Simulation summary

| crystal | symmetry | system | method | remark | highest Γ-point phonon frequency [cm^-1] |
|---|---|---|---|---|---|
| trigonal SnGe3C2 | P3m1 | pressurized to 7.5 GPa | r2SCAN meta-GGA | without LO-TO splitting | 694 |